Crystal	Theory	Energy of the cheapest swap of two unlike atoms [eV]
hexagonal Ti₅Si₃	DFT (r2SCAN)	4.47